Simulation summary

Formula; Space group; Case; Method; Result
MoTi₂CrN₄; P3m1, no. 156; (112̄0) face, 7.0 Å thick; PBEsol; "average nearest-neighbour interatomic distance 1.992 angstrom; geometric slab thickness excluding atomic radii 5.599 angstrom; minimum atomic pair distance r_min 1.851 angstrom"
β-zirconium monosilicide; -; (100) face, 9.3 Å thick; r2SCAN; "average nearest-neighbour interatomic distance 2.571 angstrom; geometric slab thickness excluding atomic radii 7.808 angstrom; minimum atomic pair distance r_min 2.419 angstrom"
Ag₇Pt₃; -; (110)-cut slab, ~9 Å thick ({111} of the parent cubic lattice), outermost Ag replaced by Hg; PBEsol; "average nearest-neighbour interatomic distance 2.759 angstrom; height difference Δz between the highest and lowest atoms 8.263 angstrom; first-neighbor distance from a substitutional site to the film's host atoms 2.693 angstrom"
Sn₆Co₄Y; I4̄2m, no. 121; (001) face, 13.9 Å thick; r2SCAN; "average nearest-neighbour interatomic distance 2.568 angstrom; geometric slab thickness excluding atomic radii 13.57 angstrom; minimum atomic pair distance r_min 2.443 angstrom"
ZnPt₂Rh; -; (100)-cut slab, thickness ≈ 8 Å, indexed as {110} in the underlying tetragonal cell, Ni substituted for the outermost Pt; PBEsol; "average nearest-neighbour interatomic distance 2.521 angstrom; height difference Δz between the highest and lowest atoms 5.553 angstrom; first-neighbor distance from a substitutional site to the film's host atoms 2.463 angstrom"
W₅Ta; C2/m, no. 12; (110) face, 6.0 Å thick; r2SCAN; "average nearest-neighbour interatomic distance 2.588 angstrom; geometric slab thickness excluding atomic radii 4.611 angstrom; minimum atomic pair distance r_min 2.551 angstrom"
RhAuCuZn; F-43m; (110) surface, 6.4 Å film; r2SCAN; "average nearest-neighbour interatomic distance 2.577 angstrom; geometric slab thickness excluding atomic radii 4.428 angstrom; minimum atomic pair distance r_min 2.531 angstrom"
BiCuO₂; C2/m, no. 12; (010) face, 7.2 Å thick; HSE06; "average nearest-neighbour interatomic distance 1.883 angstrom; geometric slab thickness excluding atomic radii 5.601 angstrom; minimum atomic pair distance r_min 1.802 angstrom"
Al₇Ag₂; P3̄1m, no. 162; (112̄0) face, 10.2 Å thick; r2SCAN; "average nearest-neighbour interatomic distance 2.698 angstrom; geometric slab thickness excluding atomic radii 8.842 angstrom; minimum atomic pair distance r_min 2.658 angstrom"
Rb2TeO2F4; C2/m; (110) surface, 10.4 Å film; HSE06; "average nearest-neighbour interatomic distance 2.106 angstrom; geometric slab thickness excluding atomic radii 8.488 angstrom; minimum atomic pair distance r_min 1.795 angstrom"
PtCuCaGe₂; I4̄m2, no. 119; (100) face, 4.2 Å thick; r2SCAN; "average nearest-neighbour interatomic distance 2.479 angstrom; geometric slab thickness excluding atomic radii 3.310 angstrom; minimum atomic pair distance r_min 2.409 angstrom"
AlZrMg; -; (101̄0)-cut slab, film thickness ~14 Å, plane indexed on the ordered lattice, Si replacing the outermost Al atoms; PBEsol; "average nearest-neighbour interatomic distance 2.789 angstrom; height difference Δz between the highest and lowest atoms 11.61 angstrom; first-neighbor distance from a substitutional site to the film's host atoms 2.703 angstrom"
MgCdZn2Te4; R3m; (11-20) surface, 6.6 Å film; HSE06; "average nearest-neighbour interatomic distance 2.659 angstrom; geometric slab thickness excluding atomic radii 5.011 angstrom; minimum atomic pair distance r_min 2.595 angstrom"
Ga₂TeS; P3̄m1, no. 164; 2D sheet, 4-layer-thick film; HSE06+D3; "average nearest-neighbour interatomic distance 2.468 angstrom; height difference Δz between the highest and lowest atoms 29.79 angstrom; average layer spacing d_avg 8.412 angstrom"
CsAuC2; P4/mmm; (110) surface, 10.0 Å film; HSE06; "average nearest-neighbour interatomic distance 1.970 angstrom; geometric slab thickness excluding atomic radii 6.776 angstrom; minimum atomic pair distance r_min 1.235 angstrom"
Al₃RuHf₂; P6₃/mmc, no. 194; (101̄0) face, 4.5 Å thick; r2SCAN; "average nearest-neighbour interatomic distance 2.695 angstrom; geometric slab thickness excluding atomic radii 3.146 angstrom; minimum atomic pair distance r_min 2.567 angstrom"
IrNb₂Si₂; P4/mbm, no. 127; (100) face, 9.2 Å thick; r2SCAN; "average nearest-neighbour interatomic distance 2.488 angstrom; geometric slab thickness excluding atomic radii 8.148 angstrom; minimum atomic pair distance r_min 2.332 angstrom"
Ru₂BaGe₂; Fddd, no. 70; (010) face, 15.7 Å thick; r2SCAN; "average nearest-neighbour interatomic distance 2.584 angstrom; geometric slab thickness excluding atomic radii 14.38 angstrom; minimum atomic pair distance r_min 2.347 angstrom"
CoHf₄P; P4/mcc, no. 124; (101) face, 8.1 Å thick; r2SCAN; "average nearest-neighbour interatomic distance 2.582 angstrom; geometric slab thickness excluding atomic radii 6.587 angstrom; minimum atomic pair distance r_min 2.462 angstrom"
Sc₂YS₃; P3̄m1, no. 164; (101̄0) face, 9.6 Å thick; r2SCAN; "average nearest-neighbour interatomic distance 2.563 angstrom; geometric slab thickness excluding atomic radii 8.646 angstrom; minimum atomic pair distance r_min 2.457 angstrom"
NiCoMo₂Si₂; R3m, no. 160; (112̄0) face, 5.8 Å thick; r2SCAN; "average nearest-neighbour interatomic distance 2.329 angstrom; geometric slab thickness excluding atomic radii 4.068 angstrom; minimum atomic pair distance r_min 2.238 angstrom"
lithium chloride (LiCl); -; (110)-cut slab, around 12 angstroms thick, outermost lithium swapped out for sodium; PBEsol; "average nearest-neighbour interatomic distance 2.339 angstrom; height difference Δz between the highest and lowest atoms 10.82 angstrom; first-neighbor distance from a substitutional site to the film's host atoms 2.473 angstrom"
NbTa₆; C2/m, no. 12; (100) face, 15.4 Å thick; r2SCAN; "average nearest-neighbour interatomic distance 2.790 angstrom; geometric slab thickness excluding atomic radii 14.15 angstrom; minimum atomic pair distance r_min 2.646 angstrom"
Ag₂CaSr; -; (110)-cut slab, around 11 angstroms thick, outermost calcium swapped out for barium; PBEsol; "average nearest-neighbour interatomic distance 3.100 angstrom; height difference Δz between the highest and lowest atoms 9.222 angstrom; first-neighbor distance from a substitutional site to the film's host atoms 3.316 angstrom"